Crystal	Symmetry	Case	Theory	Remark	Result
PtZrSe2Te2	P3m1	+1.5% axial strain in the [11-20] direction	rVV10	-	minimum optical phonon frequency ω_min at the Γ point (imaginary modes negative) 27.34 cm⁻¹
γ-SeO2	Pmc2_1	-	B3LYP	-	calculated Eg 5.5 eV
Al2Ge4O11	P-1	-	r2SCAN+D3(BJ)	-	low-frequency dielectric constant 6
RuYLa2Sr	P4/mmm	-	PBEsol	without LO-TO splitting	highest-frequency Γ mode without LO–TO splitting 156 cm⁻¹
AlB2As3	Imm2	-	PBEsol	without LO-TO splitting	highest-frequency Γ mode without LO–TO splitting 638 cm⁻¹
Ga4In3P6As	R3m	-1.5% biaxial strain parallel to (0001)	MACE-MPA-0+D3(BJ) (machine-learned potential)	-	strain energy 4.894 meV per atom; average in-plane normal stress (+ tensile, − compressive) -2.312 GPa
δ′-NbN	P63/mmc	+0.5% biaxial strain in the (11-20) plane	r2SCAN	-	D(E) averaged from about 0.2 eV below to about 0.2 eV above EF 0.184 states/eV per atom; avg. Fermi velocity vF 4.382 10⁵ m/s; strain energy 1.141 meV per atom; average in-plane normal stress (+ tensile, − compressive) 3.350 GPa
Zn3HgTe4	P3m1	-	PBEsol	-	Debye temperature (elastic) 191.6 K